First-principles data

r2SCAN+rVV10 predicts that RuO4 adsorbed on a full inhibitor layer of methanesulfonic acid (bound by MeSO3H + OH* → CH3SO3* + H2O; 0.7 per nm²) on methylated amorphous SiO₂ with 2.8 Si-CH₃/nm² and 1.4 OH/nm² (model of SiOCH) (1.45 nm² cell) (remark: not checked against measurements; one patch of a glass that a learned potential made; the slab may have a lower form) has an E_ads of the molecule (negative = bound) of -0.48 eV.
ωB97M-V//r2SCAN+rVV10 gives H2O adsorbed on a full inhibitor layer of (diethylamino)trimethylsilane (bound by SiMe3(NEt2) + H* → SiC3H9* + C4H11N; 2.5 per nm²) on a-HfO₂ (6.7 OH/nm²) (1.19 nm² cell) (remark: r2SCAN+rVV10 missed its lab check on layers' densities and losses; one patch of a glass that a learned potential made) an E_ads of the molecule (negative = bound) of -0.75 eV.
optB88-vdW//r2SCAN+rVV10 predicts that bis(cyclopentadienyl)ruthenium adsorbed on a full inhibitor layer of ethanol (bound by EtOH → C2H5O* + ½ H2; 6.7 per nm²) on bare TiN(100) slab (1.78 nm² cell) (remark: not checked against measurements) has an E_ads of the molecule (negative = bound) of -0.61 eV.
rev-vdW-DF2//r2SCAN+rVV10 gives PH3 adsorbed on pristine Si₀.₅Ge₀.₅(100) with tilted dimers in a p(2×2) arrangement (1.22 nm² cell) (remark: not checked against measurements; one random arrangement of the alloy) an E_ads of the molecule (negative = bound) of -1.05 eV.
rev-vdW-DF2//r2SCAN+rVV10 predicts that tetrakis(tert-butoxo)hafnium adsorbed on a full inhibitor layer of (dimethylamino)trimethylsilane (bound by SiMe3(NMe2) → SiC5H14N* + ½ H2; 2.0 per nm²), less one molecule per cell, on clean W(110) surface (1.48 nm² cell) (remark: not checked against measurements) has an E_ads of the molecule (negative = bound) of -1.14 eV.
optB88-vdW//r2SCAN+rVV10 predicts that MoCl5 adsorbed on a full inhibitor layer of 2,2,6,6-tetramethyl-3,5-heptanedione (enol) (bound by Hthd + NH2* → C11H19O2* + NH3; 1.7 per nm²) on amorphous Si₃N₄ with surface densities of 4.3 NH₂ and 4.3 NH per nm² (1.16 nm² cell) (remark: not checked against measurements; its electronic state is in doubt; one patch of a glass that a learned potential made; the slab has a lower form) has an E_ads of the molecule (negative = bound) of -0.94 eV.
optB88-vdW//r2SCAN+rVV10 gives Mo(CO)6 adsorbed on a full inhibitor layer of butanoic acid (bound by nPrCOOH + OH* → C4H7O2* + H2O; 4.5 per nm²), less one molecule per cell, on a-Al₂O₃ (7.2 OH/nm²) (1.11 nm² cell) (remark: not checked against measurements; one patch of a glass that a learned potential made; the reference layer relaxed to a lower form; the slab has a lower form) an E_ads of the molecule (negative = bound) of -1.10 eV.
optB88-vdW//r2SCAN+rVV10 predicts that tricarbonyl(1,3-cyclohexadiene)ruthenium adsorbed on a full inhibitor layer of butylphosphonic acid (bound by BuPO3H2 → PC4H10O3* + ½ H2; 5.7 per nm²) on clean Ru(0001) surface (1.57 nm² cell) (remark: not checked against measurements; the reference layer relaxed to a lower form) has an E_ads of the molecule (negative = bound) of -0.64 eV.